crystal	space group	system	functional	remark	result
H₃O⁺-assisted cleavage of the Si–N bond by HF in water for the Si(OH)₃-NHBH₂ cluster model of SiBN	-	reactants plus 3 explicit H2O, preformed etchant complex conc. 1 M, associative mechanism	LC-ωPBE-D3(BJ)/SMD//B3LYP-D4	this method missed its lab check; in ωB97M-V/SMD it lies below a neighboring minimum, so is no barrier from that side	ΔG(separated reactants → H-transfer TS3) at 25 °C 52.3 kJ mol⁻¹; Gibbs free energy of the fourth transition state (Si-N bond cleavage) relative to the separated reactants at 25 °C 21.8 kJ mol⁻¹
amorphous In-Ga oxide (In:Ga = 1:5)	-	O atom (bonded to 1 In and 2 Ga; to 2 In and 2 Ga without the defect; 2.45 Å from the defect) at an O vacancy (charge +2; the missing O was bonded to 1 In and 3 Ga; nearest metals In at 2.0 Å, Ga at 2.2 Å, Ga at 2.4 Å, Ga at 2.8 Å and Ga at 3.3 Å)	LAK on r²SCAN geometries	such values missed their lab check; a learned potential made the glass; includes a lasting rearrangement of the glass	¹⁷O NMR quadrupolar coupling parameter C_Q 3.98 MHz
IGZO	P2/m, #10	N-Si pair (N(O)–Si(Ga)), Ga and Zn ordered in rows, charge +1, C1 symmetry, atom: the defect's N, with 1 Si, 1 Ga and 1 Zn as neighbours	r²SCAN	-	largest principal self-force constant with all other atoms frozen 25.9 eV/Å²; on-site force constant along the intermediate principal axis (all other atoms fixed) 13.9 eV/Å²; on-site IFC (softest axis, other atoms fixed) 8.18 eV/Å²
hydroxylated anatase TiO₂(001) (4.7 terminal OH nm⁻²) after exchange of 4.7 OH nm⁻² for Br	-	1.28 nm² surface cell	HSE06//r²SCAN+rVV10	-	valence band maximum of the slab's upper half relative to vacuum -8.01 eV; lowest empty level of the top half of the slab, measured from vacuum -5.47 eV
loss of one Cl atom from adsorbed SiCl₂OCH₃ to the surface, forming SiClOCH₃* and Cl*, on Si-terminated NbSi₂(101̄2)	-	-	r²SCAN+rVV10//rev-vdW-DF2	not checked against measurements	reaction energy E_rxn, non-interacting separate adsorbates -0.13 eV
one Bi atom on free-standing monolayer h-BN with a 21.8° tilt boundary of pentagons and heptagons, with N-N bonds	-	where it lands from above, in a periodic sheet of 96 atoms	HSE06+rVV10 on r²SCAN+rVV10 geometries	the cell has a second, opposite boundary	top filled electronic level, measured from the vacuum level on the side where the atom sits -5.76 eV; LUMO energy relative to the vacuum level on the atom's side -2.94 eV
aluminum nitride	P6₃mc, #186	recoiling Al atom, wurtzite structure, bonded to 4 N, 192-atom cell at 0 K, kicked along [0.78 0.11 -0.89 -1], 52° from pointing at a bonded neighbour, on a line that passes 1.0 Å from the Al atom 4.2 Å ahead, one trajectory after a recoil of 42.8 eV	HSE06 on r²SCAN geometries	not checked against measurements	stored energy E_stored of the displacement damage after structural relaxation 11.34 eV
hydrogen-covered silicon (001) 2×1 surface	-	reaction H* + H* → H2(g) (recombinative desorption; both atoms leave one Si atom) with both atoms from the first of two neighbouring top atoms that aren't dimerised (SiH-H and GeH-H), 2.36 nm² surface cell	transition-state theory on r²SCAN+rVV10	this method missed its lab check on barriers	log10 of the rate constant in s⁻¹ at 400 °C -0.6; log10 of the rate constant in s⁻¹ at 600 °C 2.7; log10 of the rate constant in s⁻¹ at 800 °C 4.7; log10 of the rate constant in s⁻¹ at 1000 °C 6.2
Nb	Im-3m	coherent twin boundary on (112), after sliding sideways from the ideal structure, under 2% tensile biaxial strain in the plane	r²SCAN	rough	dilatation normal to the fault plane 0.05 Å
scission of surface-bound CHCHCHCCH into surface-bound CHCHCH and CHC on the Hf/N termination of HfN(100)	-	-	harmonic transition-state theory on r²SCAN+rVV10//rev-vdW-DF2	the same calculation in rev-vdW-DF2 missed its lab check on barriers; the program warned about an electronic state	base-10 logarithm of the forward reaction rate constant in s⁻¹ at 200 °C 6.2; base-10 logarithm of the forward reaction rate constant in s⁻¹ at 300 °C 7.2; base-10 logarithm of the forward reaction rate constant in s⁻¹ at 400 °C 8.0; lg(k_rev/s⁻¹) at 300 °C, site-normalised, unit coverages 7.7
the gas-phase dissociative electron attachment e⁻ + GeMe(OMe) → GeMe⁻ + OCH3	-	-	B2GP-PLYP-D3(BJ)//ωB97X-D3(BJ)	not checked against measurements	thermochemical threshold Eth(0 K) 3.17 eV
4H-SiC	P63mc	interstitial Ag, with the pure elements as reservoirs	HSE06	a lower state may be missing; not checked against measurements	midgap formation energy 9.76 eV; lowest-formation-energy charge state at midgap 1 e; E_f(q = +2, EF = E_VBM) 7.81 eV; E_f(q = +1, EF = E_VBM) 8.19 eV